Computed values

- Mo(110) with half a monolayer of O adsorbed at three-fold hollows in a (2×1) pattern, surface Mo atom (bonded to 2 O and 10 Mo, and to N of the adsorbate; 0.9 Å below the adsorbate-free surface's top heavy atom) beside adsorbed atomic N, surface coverage 0.89 nm⁻²: r2SCAN+rVV10 distance from Mo to its nearest bonded O neighbour 1.98 Å, largest bond length d(Mo–O) 2.11 Å, shortest Mo-Mo bond distance 2.68 Å, longest Mo-Mo bond distance 3.42 Å, distance from surface Mo to the bonded N atom of the adsorbate 2.05 Å